First-principles data

Ba2Sc3Sn2O2 (space group I4/mmm), (001) surface
functional: r2SCAN meta-GGA
surface energy per unit area: 0.94 J/m²

WTaSe4 (space group P2/m, no. 10), (10-2) facet
functional: r²SCAN+D4
remark: perhaps lowered by a distortion
surface energy per unit area: 0.22 J/m²

GaCsS2-mC16, (130) facet
functional: r²SCAN+rVV10
surface energy per unit area: 0.27 J/m²

Ru2SrGe2 (space group I4/mmm, no. 139), (001) facet, another cut of the same face
functional: r2SCAN meta-GGA
surface energy per unit area: 1.11 J/m²

AlGa4Mn (space group I4/mcm, no. 140), (100) facet
functional: r2SCAN meta-GGA
surface energy per unit area: 1.06 J/m²

NiCuF6 (space group R-3, no. 148), (11-20) facet
functional: r²SCAN+U+rVV10
surface energy per unit area: 0.92 J/m²

ordered NaSn0.5Ge0.5P (space group Pm, no. 6), (010) facet
functional: r²SCAN+rVV10
surface energy per unit area: 0.83 J/m²

PtZrGe (space group F-43m, no. 216), (100) facet
functional: r2SCAN meta-GGA
surface energy per unit area: 2.00 J/m²

Pt12La (space group I4/mmm, no. 139), (321) facet
functional: r2SCAN meta-GGA
surface energy per unit area: 1.56 J/m²

ordered Mg0.5Cd0.5Te0.25S0.75 (space group Pmn21, no. 31), (100) facet
functional: r²SCAN+rVV10
surface energy per unit area: 0.54 J/m²

ZnHf6N3 (space group P21/m), (30-1) surface
functional: r2SCAN meta-GGA
surface energy per unit area: 1.73 J/m²

GaNiCoFe (space group F-43m, no. 216), (110) facet
functional: r2SCAN meta-GGA
surface energy per unit area: 1.93 J/m²